Simulation summary

Within SOGGA, BaCa4Cd [P4/mmm, #123] is found to have a calculated E_gap of 0.00 eV.

Within PBEsol, Cu2HgSiS4 [I-42m, #121] is found to have a calculated E_gap of 0.50 eV.